First-principles data

crystal, symmetry, case, method, remark, result
amorphous TiO2 with 4.1 OH per nm², -, "reaction O-H* + TiCl4 → O-TiCl3* + HCl at a full inhibitor layer of bis(dimethylamino)dimethylsilane (bound by SiMe2(NMe2)2 + H* → SiC4H12N* + C2H7N; 2.0 per nm²), 1.46 nm² cell, gas at 10 Pa", transition-state theory on optB88-vdW//r2SCAN+rVV10, "not checked against measurements; from a constrained structure, not a true saddle; one patch of a glass that a learned potential made; the products lie above the transition state; with estimated vibrations", "log10 of the net rate per site in s⁻¹ at 150 °C, ignoring competing reactions -0.5; log10 of the net rate per site in s⁻¹ at 250 °C, ignoring competing reactions 0.1; log10 of the net rate per site in s⁻¹ at 350 °C, ignoring competing reactions 0.5"
Cl interstitial in 1:3:6 (In:Ga:Zn) amorphous In-Ga-Zn oxide, -, "where the charge -1 state is a chloride ion with Cl bound to one Zn at 2.28 Å and another at 2.34 Å, Fermi energy at the conduction band edge, relative to half a Cl2 molecule", HISS, a learned potential made the glass; not checked against measurements; one site in one model, "E_form, charge state -1 -1.42 eV"
the gas-phase reaction TaCl(OH)4 → TaCl(OH)3 + OH, -, -, r2SCAN-D4//PBE0-D3(BJ), not checked against measurements, enthalpy of bond dissociation at 298 K 465.2 kJ mol⁻¹
amorphous In-Zn oxide (In:Zn = 1:1), -, "Zn atom (bonded to 4 O; 3.98 Å from the defect) at an O vacancy holding one H (charge +1; as H on metal; the missing O was bonded to 2 In and 1 Zn; nearest metals In at 2.0 Å, Zn at 2.1 Å, In at 2.2 Å, In at 3.1 Å and Zn at 3.7 Å)", r2SCAN, "not checked against measurements; a learned potential made the glass; without the cell's charged background, about 0.2 eV higher per unit of positive charge; with the core hole its sign may differ", "ΔE_B(Zn 1s, initial state) with respect to the pristine-film Zn average 0.03 eV; initial-state ΔBE(Zn 1s) vs. the same atom without the defect 0.04 eV"
monoclinic ZrO2(-111) with 4.5 bridging OH nm⁻², -, "etch step *Zr + *OH + HF(g) + NH3(g) → *Zr-F + H2O(g) + NH3(g) (HF turning OH into H2O, with NH3 as the proton's relay), 1.33 nm² supercell", ωB97M-V//r2SCAN+rVV10, not checked against measurements, "total co-adsorption energy of the two molecules in the initial state, negative for binding -1.85 eV; ΔE_rxn (separated reactants → separated products) -0.47 eV; energy of the adsorbed products relative to the separated reactants, before desorption -2.24 eV; energy required to desorb both product molecules into the gas phase 1.77 eV"
amorphous In-Ga-Zn oxide (In:Ga:Zn = 1:2:1), -, "O atom (bonded to 1 In, 1 Ga and 2 Zn; 3.37 Å from the defect) at interstitial H (charge -1; as H on metal; nearest metals Ga at 1.7 Å, In at 2.1 Å, In at 2.4 Å, Zn at 2.8 Å and In at 3.0 Å)", r2SCAN, such values missed their lab check; a learned potential made the glass; usually not the lowest form at this charge; includes a lasting rearrangement of the glass, ¹⁷O QCC (C_Q) -4.11 MHz; asymmetry parameter η of the electric field gradient tensor 0.46
AlN(0001) with NH2 (θ = 3/4) and NH3 (θ = 1/4) coadsorbed on separate top-layer Al atoms, -, "surface Al atom (bonded to 3 N, and to F of the adsorbate; 2.0 Å below the adsorbate-free surface's top heavy atom) beside reacted F2 (split into HF (with H from the slab, with no bond to the surface) and F (on Al)), θ = 1.00 nm⁻²", r2SCAN ΔSCF on r2SCAN+rVV10 geometries, "its lab check passed, but had no case like this; the slab has an unscreened polarization field; other products may be lower", Al 2p3/2 final-state shift vs. the substrate line 0.28 eV
Si2N2O, Cmc21, "vacancy of N next to a vacancy of Si, charge +1, spin 1, about C1 symmetry, nucleus: Si with 1 O at 1.61 Å and 3 N at 1.70 to 1.95 Å, 6.61 Å from the atom with the most spin", DD-PBE0 on HSE06 geometries, the isotropic part lacks core polarization, isotropic HFCC of ²⁹Si -6.25 MHz; axial spin-dipolar term b of the ²⁹Si A-tensor (A∥ = a_iso + 2b) -1.22 MHz
amorphous phase of In-Ga-Zn-O with 2:1:2 cation stoichiometry, -, "O atom (neighbours Ga at 1.91 Å (which has 5 O), In at 2.04 Å (5 O), In at 2.19 Å (6 O); 3.23 Å from the defect) at an O vacancy holding one H (charge -1; as H on metal; the missing O was bonded to 3 In; nearest metals In at 2.1 Å, In at 2.1 Å, In at 2.2 Å, Ga at 3.3 Å and In at 3.3 Å)", LAK ΔSCF on r2SCAN geometries, "not checked against measurements; a learned potential made the glass; metals trap two of the electrons, and in HSE06 such forms are almost never as stable as charge +1; without the cell's charged background, about 0.2 eV higher per unit of positive charge", "O 1s chemical shift in binding energy, referenced to the average of all O sites in the defect-free film -0.94 eV"
S substituting for Ir at the metastable form of the coincidence interface of IrAl(110) with O-terminated α-quartz SiO2(0001), -, "one solute atom per 1.27 nm², with SiO2 strained 1.4% and -0.6% to fit a 10:6 surface-cell match at 0° rotation", RPBE, "not checked against measurements; an idealized interface, with no sites tried inside the SiO2; the partner has distorted; the clean interface may be only metastable", "minimum segregation energy over all sites, relative to a substitutional site in bulk IrAl (negative if bound) -4.34 eV"
cubic Laves phase Cu2Mg, -, -, r2SCAN + Boltzmann transport, this method missed its lab check, "λ_mfp at 295 K, from ρλ/ρ_e-ph 17.8 nm; λ_e (current-weighted, T = 295 K) 19.6 nm"
loss of H⁺ from the neutral complex [WO2Cl2(H2O)2] to give [WO2Cl2(OH)(H2O)]⁻ in water, -, -, ωB97M-V/SMD//B3LYP-D4 with no outer waters and a literature proton hydration energy, this method missed its lab check; the method's mean absolute error on like measurements is 4.1 log units, acidity constant pK_a at 25 °C -4.3; standard Gibbs free energy of reaction at 25 °C -24.5 kJ mol⁻¹
"H interstitial defect in amorphous InGaZnO4, cooling rate = 270 K/ps", -, realization no. 2 of the 168-atom cell, DD-PBE0, "a learned potential made the glass; the activation energy is too high, to judge by measurements", "migration energy for long-range transport measured from the global-minimum site, charge state +1 1.42 eV"
Aurivillius-phase SrBi2Ta2O9, Cmc21, "interstitial H, with the pure elements as reservoirs", rev-vdW-DF2 with HSE06 band edges, a lower state may be missing; not checked against measurements, defect formation energy E^f for a mid-gap Fermi level -0.84 eV; stable charge state q at midgap E_F 1 e
amorphous Si3N4 surface with 4.3 NH2 nm⁻² and 4.3 NH nm⁻², -, "reaction N-H* + HfCl4 → N-HfCl3* + HCl at a full inhibitor layer of butylamine (bound by BuNH2 → C4H11N*; 1.7 per nm²), less one molecule per cell,, 1.16 nm² periodic slab, gas held at 10 Pa", transition-state theory on ωB97M-V//r2SCAN+rVV10, "not checked against measurements; from a constrained structure, not a true saddle; its edge-sharing tetrahedra may be unusually reactive; one patch of a glass that a learned potential made; the products lie above the transition state; the slab has a lower form; with estimated vibrations", "log10 of the net rate per site in s⁻¹ at 150 °C, ignoring competing reactions -3.5; log10 of the net rate per site in s⁻¹ at 250 °C, ignoring competing reactions 0.3; log10 of the net rate per site in s⁻¹ at 350 °C, ignoring competing reactions 2.9"
planar-constrained hexagonal h-Al0.83Sc0.17N with 12.5% of the cations replaced by Y, -, "σ = 0, single SQS configuration, Al34Sc8Y6N48", r2SCAN+rVV10, -, Bader charge of Al (average) 2.50 e; Bader charge of Y (average) 1.95 e; Bader charge of Sc (average) 1.88 e; Bader charge of N (average) -2.33 e